Calculated properties

According to DFT (PBEsol), NiTi2O5(001) surface (Cmcm) (9.8 Å film) has an ionization potential (IP) of 4.55 eV. At the rVV10 level, a 2D slab of PbAt2 (R-3m) (2 layers) shows an ionization potential (IP) of 5.85 eV. According to DFT-LDA, a 2D slab of InAlS3 (Cmc2_1) (3 layers) has an ionization potential (IP) of 6.99 eV. According to r2SCAN meta-GGA, CdZn3Te4(010) surface (Cm) (6.5 Å film) has an ionization potential (IP) of 5.47 eV. At the DFT-LDA level, the (10-10) surface of SrZnO2 (P3121) (11.4 Å film) shows an ionization potential (IP) of 4.21 eV. According to HSEsol, MgBe2P2(10-11) surface (P-3m1) (14.0 Å film) has an ionization potential (IP) of 4.55 eV. At the r2SCAN meta-GGA level, RbBr2Cl(010) surface (Cm) (12.8 Å film) shows an ionization potential (IP) of 6.69 eV. At the HSE06+D3(BJ) level, a sheet of Mn2CoO6 (P-31m) (2 layers) shows an ionization potential (IP) of 9.46 eV. At the DFT (PBEsol) level, Ca2CrN3(100) surface (P-1) (9.4 Å film) shows an ionization potential (IP) of 2.67 eV. At the r2SCAN meta-GGA level, a (100)-oriented surface of samarium oxybromide (SmOBr) (P4/nmm) (3.9 Å film) shows an ionization potential (IP) of 6.53 eV. According to HSE06 hybrid DFT, the As_P defect in a sheet of NaAlP2Se6 (25% As) has an ionization potential (IP) of 6.74 eV. According to r2SCAN meta-GGA, In2AlN3(100) surface (I-4m2) (6.7 Å film) has an ionization potential (IP) of 5.35 eV. At the DFT-LDA level, the (100) surface of SrZnAsF (P4/nmm) (8.1 Å film) shows an ionization potential (IP) of 3.82 eV. At the DFT (PBEsol) level, the (11-20) surface of KAgF6 (R-3m) (11.5 Å film) shows an ionization potential (IP) of 9.49 eV. According to HSE06+D3, a 2D slab of Sb2SSe2 (R-3m) (1 layer) has an ionization potential (IP) of 5.74 eV. At the PBEsol+D4 level, Mg2SeTe(11-20) surface (R-3m) (8.0 Å film) shows an ionization potential (IP) of 4.91 eV. According to DFT-LDA, Tl4ZrTe4(110) surface (C2/m) (16.2 Å film) has an ionization potential (IP) of 4.66 eV. At the HISS level, MgCu2SiSe3Te(010) surface (Cm) (4.1 Å film) shows an ionization potential (IP) of 6.25 eV. According to DFT (PBEsol), In2AlNP2(010) surface (Imm2) (7.9 Å film) has an ionization potential (IP) of 4.49 eV. At the HISS level, Na2ThF6(10-10) surface (P321) (10.4 Å film) shows an ionization potential (IP) of 10.34 eV. According to WC, a 2D slab of TeSe2 has an ionization potential (IP) of 5.38 eV. According to MS-B86bl, the (11-20) surface of In3AlSb4 (P3m1) (4.5 Å film) has an ionization potential (IP) of 5.06 eV. At the DFT-LDA level, the V_Te^{0} defect (site 7 of 9) in a sheet of Bi3InSb2Te9 (30-atom cell) shows an ionization potential (IP) of 5.02 eV. According to HSE06 hybrid DFT, Li2BrI(110) surface (I-42d) (8.6 Å film) has an ionization potential (IP) of 7.40 eV.